First-principles data

[r2SCAN] NiS2, (100) film, about 9 Å thick, with O for the outermost S: electronic DOS in a window of about ±0.2 eV centered on the Fermi energy = 0.623 states/eV per atom
[BLYP] La2CoAlO6(11-20) surface (#148), 10.7 Å film (remark: doubtful: it includes the strain energy of another functional's geometry): specific surface energy = 1.11 J/m^2
[AM05] Zr4Ti2Ge3 (#38): electronic DOS in a window of about ±0.4 eV centered on the Fermi energy = 0.787 states/eV per atom
[HSE06] Ba3Ti2MnO9 (P-3m1): calculated largest E_g near the Fermi energy = 2.711 eV, calculated highest occupied to lowest unoccupied eigenvalue gap = 2.711 eV, maximum site-projected spin moment = 2.959 μB
[PBEsol] VO2(100) surface (#2), 9.2 Å film: electronic DOS in a window of about ±0.2 eV centered on the Fermi energy = 0.416 states/eV per atom, spin polarization ratio near the Fermi energy = 97.18 %, maximum site-projected spin moment = 0.903 μB
[r2SCAN] M-type GdTaO4 (#15), Re substituting for Ta, 1 in 4: substitutional energy = 5.86 eV
[r2SCAN+D3(BJ)] YSi3 (I4/mmm), V substituting for Y (site 2 of 2), 1 in 8: electronic DOS in a window of about ±0.4 eV centered on the Fermi energy = 0.364 states/eV per atom, spin polarization ratio near the Fermi energy = 6.72 %, maximum site-projected spin moment = 2.362 μB
[HSE06] V5Mo4Rh(101) surface (#123), 5.9 Å film: calculated VBM–CBM gap = 0.00 eV
[r2SCAN] LaNiCu2 (R3m), neutral Cu vacancy (10-fold site), 32-atom cell: electronic DOS in a window of about ±0.4 eV centered on the Fermi energy = 0.573 states/eV per atom
[PBEsol] WAs4 (#15): electronic DOS in a window of about ±0.4 eV centered on the Fermi energy = 0.305 states/eV per atom
[r2SCAN] BaSr2Ag12 (#69): volume per atom = 23.9 Å^3/atom
[r2SCAN] TaRuRhNi (Pmmm): a = 3.669 angstrom, unit-cell edge length b = 3.820 angstrom, c lattice constant = 3.909 angstrom